Computed values

Calculations on the reaction C4H9S* → C4H9* + S* at a full inhibitor layer of butanethiol (bound by BuSH → C4H9S* + ½ H2; 5.6 per nm²) on bare (110) face of copper (1.08 nm² supercell) with transition-state theory on optB88-vdW//r²SCAN+rVV10 (remark: r2SCAN+rVV10 missed its lab check on layers' densities and losses; a surface atom is also pulled from its site; other bonds change too; the product can fall back, so it assumes a further step that takes 1 s; the products may lie far above their lowest places; with estimated vibrations) yield a log10 of the net rate per site in s⁻¹ at 150 °C, ignoring competing reactions of -2.9, a log10 of the net rate per site in s⁻¹ at 250 °C, ignoring competing reactions of -2.3, a log10 of the net rate per site in s⁻¹ at 350 °C, ignoring competing reactions of -1.9 and a log10 of the net rate per site in s⁻¹ at 450 °C, ignoring competing reactions of -1.6.
With transition-state theory on r²SCAN+rVV10, we obtain for tricarbonyl(trimethylenemethane)ruthenium adsorbed on a full inhibitor layer of phenol (bound by phenol → C6H5O* + ½ H2; 2.5 per nm²), less one molecule per cell, on bare Ru(0001) (1.57 nm² cell, gas at 10 Pa) (remark: not checked against measurements; with estimated vibrations) a base-10 logarithm of the equilibrium fractional coverage of the intact adsorbate at 250 °C, without reactions of 0.0.
With transition-state theory on r²SCAN+rVV10, we obtain for the reaction O-H* + Hf(MeCp)2Me(OMe) → O-Hf(MeCp)2Me* + MeOH (Hf(MeCp)2Me(OMe) = methoxo(methyl)bis(methylcyclopentadienyl)hafnium) at a full inhibitor layer of ethanol (bound by EtOH + OH* → C2H5O* + H2O; 5.9 per nm²), less one molecule per cell, on amorphous HfO2 with 6.7 OH per nm² (1.19 nm² cell, gas at 10 Pa) (remark: not checked against measurements; a spectator ligand has slipped on or left its metal; one patch of a glass that a learned potential made; with estimated vibrations) a log10 A (s⁻¹), reaction from the adsorbed state, 250 °C of 10.8 and a log10 k_fwd (k_fwd in s⁻¹, adsorbed reactant) at 250 °C of -16.2.
Calculations on the reaction Hf(NMe2)4 → Hf(NMe2)3* + NMe2* (Hf(NMe2)4 = tetrakis(dimethylamido)hafnium) at a full inhibitor layer of phenylphosphonic acid (bound by PhPO3H2 → PC6H6O3* + ½ H2; 2.0 per nm²) on bare (110) face of tungsten (1.48 nm² supercell) with optB88-vdW//r²SCAN+rVV10 (remark: not checked against measurements; other bonds change too) yield an energy change of reaction from isolated reactants to adsorbed products of -0.55 eV.
With r²SCAN+rVV10, we obtain for H2 adsorbed on product state of O-H* + Ru(EtCp)(dmpd) → O-Ru(EtCp)* + Hdmpd on a-Ta2O5 at 4.7 OH nm⁻² (1.27 nm² supercell) (remark: a bond of the adsorbed molecule is much longer than in the gas; one patch of a glass that a learned potential made; the precursor's own reaction is doubtful; the slab has a lower form) a supercell dipole moment change due to adsorption, positive when the positive end points to the vacuum of 0.04 e Å, a ZPE correction to the adsorption energy of 0.14 eV and an entropy change on adsorption (harmonic approximation, 250 °C, 1 bar) of -125 J/(mol K).
With ωB97M-V//r²SCAN+rVV10, we obtain for the reaction O-H* + Ir(MeCp)(chd) → O-Ir(MeCp)(chd·H)* (Ir(MeCp)(chd) = (1,3-cyclohexadiene)(methylcyclopentadienyl)iridium) on methylated amorphous SiO2 (a model of SiOCH), with 2.8 Si-CH3 and 1.4 OH per nm² (1.45 nm² cell) (remark: r2SCAN+rVV10 missed its lab check on barriers; one patch of a glass that a learned potential made; the slab may have a lower form) a surface reaction barrier starting from the adsorbed state of 1.50 eV and an ETS relative to the separated reactants of 0.62 eV.
With transition-state theory on r²SCAN+rVV10, we obtain for the reaction RuCpEt(CO)2 → Ru(C5H5)(CO)2* + Et* (RuCpEt(CO)2 = dicarbonyl(cyclopentadienyl)(ethyl)ruthenium) at a full inhibitor layer of acetylacetone (enol) (bound by Hacac → C5H7O2* + ½ H2; 3.4 per nm²), less one molecule per cell, on clean TiN(100) surface (1.78 nm² slab cell, gas phase at 10 Pa) (remark: not checked against measurements; its electronic state is in doubt; the product can fall back, so it assumes a further step that takes 1 s; with estimated vibrations) a log10 of the net rate per site in s⁻¹ at 150 °C, ignoring competing reactions of -5.5, a log10 of the net rate per site in s⁻¹ at 250 °C, ignoring competing reactions of -4.7 and a log10 of the net rate per site in s⁻¹ at 350 °C, ignoring competing reactions of -5.9.
Calculations on the reaction Ru(tmm)(CO)3 → Ru(tmm)(CO)2* + CO (Ru(tmm)(CO)3 = tricarbonyl(trimethylenemethane)ruthenium) at a full inhibitor layer of aniline (bound by aniline → C6H6N* + H*; 2.7 per nm²) on pristine amorphous Al2O3 (1.11 nm² slab cell, gas phase at 10 Pa) with transition-state theory on HSE06-D3(BJ)//r²SCAN+rVV10 (remark: not checked against measurements; an unconfirmed saddle; one patch of a glass that a learned potential made; with estimated vibrations) yield a log10 k_fwd (k_fwd in s⁻¹, adsorbed reactant) at 250 °C of -12.4.
Calculations on the reaction aniline → NHPh* + H* (by N-H scission) on bare CoSi2(111), ending in a Si-Co-Si trilayer (1.10 nm² cell) with r²SCAN+rVV10 (remark: not checked against measurements) yield an energy change from isolated reactants to adsorbed products, surface annealed of -1.79 eV.
With r²SCAN+rVV10, we obtain for Mo(CO)6 adsorbed on a full inhibitor layer of benzenethiol (bound by PhSH → C6H5S* + ½ H2; 2.0 per nm²), less one molecule per cell, on bare (110) face of molybdenum (1.54 nm² supercell) (remark: the adsorbed molecule has taken so much charge that it has all but reacted) a nearest-neighbor distance from the molecule's C to surface Mo of 2.15 Å, a Mo height of the precursor above the pristine layer's top heavy atom of 0.2 Å and a Bader net charge of the adsorbate of -3.46 e.